crystal, system, functional, remark, ΔE relative to the wurtzite film [meV per formula unit]
"layered hexagonal GaN doped with 16.7 cat% B, held flat", "epitaxially strained to the (0001) plane of the wurtzite phase at -3% biaxial strain, single Ga₄₀B₈N₄₈ SQS", r²SCAN, not checked against measurements, 425.7
"layered hexagonal GaN doped with 50 cat% Sc, held flat", "epitaxially strained to the (0001) plane of the wurtzite phase at -1% biaxial strain, single Ga₂₄Sc₂₄N₄₈ SQS", HSE06 on r2SCAN+rVV10 geometries, not checked against measurements, 239.0
layered hexagonal (held flat) AlN with In on 16.7% of the cation sites, "clamped to the wurtzite phase's (0001) plane at -2% biaxial strain, one quasi-random Al40In8N48 cell", GGA-PBEsol, not checked against measurements, 628.5
layered hexagonal (held flat) GaN with Sc on 25% of the cation sites, "clamped to the wurtzite phase's (0001) plane at +2% biaxial strain, one quasi-random Ga36Sc12N48 cell", r2SCAN+rVV10, not checked against measurements, 282.1
"layered hexagonal AlN doped with 33.3 cat% Lu, held flat", "epitaxially strained to the (0001) plane of the wurtzite phase at 0% biaxial strain, single Al₃₂Lu₁₆N₄₈ SQS", HSE06 on r2SCAN+rVV10 geometries, not checked against measurements, 332.5
"layered hexagonal AlN doped with 16.7 cat% La, held flat", "epitaxially strained to the (0001) plane of the wurtzite phase at -1% biaxial strain, single Al₄₀La₈N₄₈ SQS", HSE06 on r2SCAN+rVV10 geometries, not checked against measurements, 461.4
layered hexagonal (held flat) GaN with La on 8.33% of the cation sites, "clamped to the wurtzite phase's (0001) plane at +2% biaxial strain, one quasi-random Ga44La4N48 cell", LDA, not checked against measurements, 426.2
"layered hexagonal AlN doped with 8.33 cat% La, held flat", "epitaxially strained to the (0001) plane of the wurtzite phase at -2% biaxial strain, single Al₄₄La₄N₄₈ SQS", HSE06 on r2SCAN+rVV10 geometries, not checked against measurements, 543.3
"layered hexagonal AlN doped with 16.7 cat% B, held flat", "epitaxially strained to the (0001) plane of the wurtzite phase at 0% biaxial strain, single Al₄₀B₈N₄₈ SQS", LDA, not checked against measurements, 366.6
"layered hexagonal AlN doped with 50 cat% Sc, held flat", "epitaxially strained to the (0001) plane of the wurtzite phase at -1% biaxial strain, single Al₂₄Sc₂₄N₄₈ SQS", HSE06 on r2SCAN+rVV10 geometries, not checked against measurements, 123.9
"magnesium and tantalum co-doped AlN, hexagonal BN-like polymorph with planarity enforced, 16.7% and 8.33% of cation sites respectively", "epitaxially strained to the (0001) plane of the wurtzite phase at -2% biaxial strain, single Al₃₆Mg₈Ta₄N₄₈ SQS", r²SCAN, not checked against measurements, 480.4
"layered hexagonal Al₀.₇₅Sc₀.₂₅N doped with 8.33 cat% Y, held flat", "epitaxially strained to the (0001) plane of the wurtzite phase at +3% biaxial strain, single Al₃₂Sc₁₂Y₄N₄₈ SQS", r²SCAN, not checked against measurements, 120.6
layered hexagonal (held flat) ZnO with Mg on 50% of the cation sites, "clamped to the wurtzite phase's (0001) plane at +2% biaxial strain, one quasi-random Zn24Mg24O48 cell", r²SCAN, not checked against measurements, 74.8
"layered hexagonal Al₀.₆₇Sc₀.₃₃N doped with 8.33 cat% Y, held flat", "epitaxially strained to the (0001) plane of the wurtzite phase at +3% biaxial strain, single Al₂₈Sc₁₆Y₄N₄₈ SQS", r²SCAN, not checked against measurements, 86.2
"layered hexagonal AlN doped with 16.7 cat% Lu, held flat", "epitaxially strained to the (0001) plane of the wurtzite phase at 0% biaxial strain, single Al₄₀Lu₈N₄₈ SQS", r²SCAN, not checked against measurements, 386.7
"layered hexagonal AlN doped with 41.7 cat% Sc, held flat", "epitaxially strained to the (0001) plane of the wurtzite phase at +3% biaxial strain, single Al₂₈Sc₂₀N₄₈ SQS", r2SCAN+rVV10, not checked against measurements, 29.6
"layered hexagonal GaN doped with 33.3 cat% In, held flat", "epitaxially strained to the (0001) plane of the wurtzite phase at +1% biaxial strain, single Ga₃₂In₁₆N₄₈ SQS", GGA-PBEsol, not checked against measurements, 452.4
layered hexagonal (held flat) GaN, clamped to the wurtzite phase's (0001) plane at +1% biaxial strain, LDA, not checked against measurements, 534.3
layered hexagonal (held flat) Al0.75Sc0.25N with La on 16.7% of the cation sites, "clamped to the wurtzite phase's (0001) plane at 0% biaxial strain, one quasi-random Al28Sc12La8N48 cell", r²SCAN, not checked against measurements, 308.1
layered hexagonal (held flat) AlN with Sc on 25% of the cation sites, "clamped to the wurtzite phase's (0001) plane at +3% biaxial strain, one quasi-random Al36Sc12N48 cell", HSE06 on r2SCAN+rVV10 geometries, not checked against measurements, 101.3
"layered hexagonal Al₀.₆₇Sc₀.₃₃N doped with 16.7 cat% B, held flat", "epitaxially strained to the (0001) plane of the wurtzite phase at -3% biaxial strain, single Al₂₄Sc₁₆B₈N₄₈ SQS", r2SCAN+rVV10, not checked against measurements, 253.4
layered hexagonal (held flat) GaN with Lu on 16.7% of the cation sites, "clamped to the wurtzite phase's (0001) plane at +3% biaxial strain, one quasi-random Ga40Lu8N48 cell", HSE06 on r2SCAN+rVV10 geometries, not checked against measurements, 332.6
"layered hexagonal AlN doped with 16.7 cat% Sc, held flat", "epitaxially strained to the (0001) plane of the wurtzite phase at +1% biaxial strain, single Al₄₀Sc₈N₄₈ SQS", GGA-PBEsol, not checked against measurements, 219.9
"planar layered-hexagonal ZnO, constrained flat", on a wurtzite-phase (0001) template at 0% epitaxial strain, HSE06 on r2SCAN+rVV10 geometries, not checked against measurements, 286.3
"layered hexagonal GaN doped with 16.7 cat% Y, held flat", "epitaxially strained to the (0001) plane of the wurtzite phase at -1% biaxial strain, single Ga₄₀Y₈N₄₈ SQS", r2SCAN+rVV10, not checked against measurements, 491.2
"layered hexagonal Al₀.₇₅Sc₀.₂₅N doped with 16.7 cat% Y, held flat", "epitaxially strained to the (0001) plane of the wurtzite phase at -1% biaxial strain, single Al₂₈Sc₁₂Y₈N₄₈ SQS", r2SCAN+rVV10, not checked against measurements, 294.9
"zinc and silicon co-doped AlN, hexagonal BN-like polymorph with planarity enforced, 8.33% and 8.33% of cation sites respectively", "epitaxially strained to the (0001) plane of the wurtzite phase at +2% biaxial strain, single Al₄₀Zn₄Si₄N₄₈ SQS", LDA, not checked against measurements, 281.7
"layered hexagonal GaN doped with 33.3 cat% Y, held flat", "epitaxially strained to the (0001) plane of the wurtzite phase at -2% biaxial strain, single Ga₃₂Y₁₆N₄₈ SQS", LDA, not checked against measurements, 401.4
"layered hexagonal GaN doped with 8.33 cat% Sc, held flat", "epitaxially strained to the (0001) plane of the wurtzite phase at -2% biaxial strain, single Ga₄₄Sc₄N₄₈ SQS", r²SCAN, not checked against measurements, 603.7
"layered hexagonal Al₀.₆₇Sc₀.₃₃N doped with 8.33 cat% Ga, held flat", "epitaxially strained to the (0001) plane of the wurtzite phase at -3% biaxial strain, single Al₂₈Sc₁₆Ga₄N₄₈ SQS", HSE06 on r2SCAN+rVV10 geometries, not checked against measurements, 475.9
layered hexagonal (held flat) GaN with Gd on 16.7% of the cation sites, "clamped to the wurtzite phase's (0001) plane at +2% biaxial strain, one quasi-random Ga40Gd8N48 cell", r²SCAN, not checked against measurements, 375.9
"layered hexagonal ZnO doped with 33.3 cat% Mg, held flat", "epitaxially strained to the (0001) plane of the wurtzite phase at +3% biaxial strain, single Zn₃₂Mg₁₆O₄₈ SQS", LDA, not checked against measurements, 63.2